Computed values

Formula  Space group  System  Theory  Remark  Result  experiment
GeO2  C2/m  (001) surface, 10.5 Å film  SCAN+rVV10  -  electron affinity χ 5.51 eV  -
CaGe3S4  Pm  -  rVV10  -  G_H 23.53 GPa; Young's modulus (Voigt–Reuss–Hill average) 60.06 GPa; ν_VRH 0.276  -
PdRh2  I4/mmm  (100) facet, 6.7 Å film  SOGGA  -  calculated band gap 0.00 eV  -
At  Cmce  sheet, 1 layer  HSE12s  -  calculated band gap 1.37 eV  -
Ti8C3N2  C2/m  (110) facet, 10.2 Å film  DFT-LDA  -  density of electronic states g(E) within roughly 0.2 eV on either side of the Fermi level 0.869 states/eV per atom  -
Ni2Co2Ta7Zr  Cmm2  -  GGA-PBEsol  -  cell volume per atom 15.4 A^3/atom  -
Mo2S3Te  P2/m  neutral S vacancy (site 3 of 3), 24-atom cell, from the pure elements  HSE06+D3(BJ)  doubtful: it includes the strain energy of another functional's geometry  formation energy 3.86 eV  -
AuPtCa2  P2_1/m  (110) facet, 10.2 Å film  HISS  -  work function 3.84 eV  -
AgCu3Li4Sr4O8  Pm  -  GW (G₀W₀@r2SCAN)  -  calculated band gap 2.79 eV  -
Ag2Te2S  C2/m  (010) facet, 6.4 Å film  HSE  doubtful  density of electronic states g(E) within roughly 0.2 eV on either side of the Fermi level 0.346 states/eV per atom  -
Sb5Se8  F-43m  (001) facet, 11.7 Å film  GGA-PBEsol  -  work function 4.80 eV  -
Ni2WSi3  Pmc2_1  -  r²SCAN  -  density of electronic states g(E) within roughly 0.4 eV on either side of the Fermi level 0.234 states/eV per atom  -
cubic inverse perovskite Ca3SiO  -  Bi at the Si position (Bi_Si), 1 in 7  GGA-PBEsol  -  energy of substitution -0.72 eV  -
Ga2CuPdBa  P4/nmm  (110) facet, 4.4 Å film  HSE  -  density of electronic states g(E) within roughly 0.2 eV on either side of the Fermi level 0.356 states/eV per atom  -
SnRhRuY  F-43m  (110) facet, 9.2 Å film  HSE  -  work function 3.72 eV  -
LiUO3  R3c  Hg substituting for Li, 1 in 8  r²SCAN  -  calculated electronic gap between occupied and empty levels 0.171 eV  -
Mn3Co2Pt3Ni4  P4mm  -  PET-OMat-S (machine-learned potential)  -  B_0 142 GPa  -
Sr3Bi2Se6  R-3m  neutral Se vacancy (next to 6 Sr), 33-atom cell  rVV10  doubtful  calculated max. energy gap near E_F 0.266 eV  -
SnMgSi2O6  C2/c  (001) facet, 10.3 Å film  DFT-LDA  -  electron affinity χ 3.12 eV  -
V4Ta3HfC8  Pm  W at the vanadium position (W_V) (site 2 of 4), 1 in 8  GGA-PBEsol  -  energy of substitution 0.99 eV  -
Ni8Pt2Fe  -  (100) film, about 12 Å thick (on the ordered crystal's own axes)  r²SCAN  -  work function 4.84 eV  -
USbAsO6  Cm  sheet, 1 layer  HSE06+D3(BJ)  -  calculated lowest direct bandgap 3.773 eV  -
W2NbVO10  P4mm  neutral O monovacancy (v_O) (next to 1 V and 1 W), 28-atom cell  r2SCAN+rVV10  doubtful: the moment doesn't fit the electron count, so bands are partly filled on this k-mesh  total spin moment per cell 2.182 μ_B; maximum site-projected spin moment 1.742 μ_B  -
Pt2MoSiGe2  Pmc2_1  (110) facet, 9.9 Å film  r²SCAN  -  work function 4.81 eV  -
Cu2BaP4  Fddd  -  HSE  -  density of electronic states g(E) within roughly 0.4 eV on either side of the Fermi level 0.069 states/eV per atom  -
GaSiO3  P-31m  -  GGA-PBEsol  -  ΔH_f -2.39 eV/atom  -
SrMg2Ag9  C2/m  Cd substituting for Ag (site 1 of 3), 1 in 27  r²SCAN  -  energy of substitution -0.10 eV  -
Rh2TiHfSi2  Pmn2_1  -  r2SCAN+SOC  -  density of electronic states g(E) within roughly 0.4 eV on either side of the Fermi level 0.641 states/eV per atom; mixing enthalpy with respect to Pnma TiRhSi and Pnma HfRhSi 6.497 meV atom⁻¹  -
Zr3Si2  P4/mbm  -  r²SCAN  -  ΔH_f -0.93 eV/atom  formation enthalpy = -385 kJ/mol, or -0.798 eV/atom (298 K)
rock-salt TiC  Fm-3m  Re substituting for Ti, 12.5% Re  HSE  -  density of electronic states g(E) within roughly 0.4 eV on either side of the Fermi level 0.275 states/eV per atom  -
SnZrSr2O6  P2_1/c  -  GGA-PBEsol  -  ΔH_f -2.87 eV/atom  -
Fe2C  Pbcm  (010) facet, 7.3 Å film  HSE  -  density of electronic states g(E) within roughly 0.2 eV on either side of the Fermi level 0.209 states/eV per atom; spin polarization around the Fermi energy -27.30 %; maximum site-projected spin moment 3.195 μ_B  -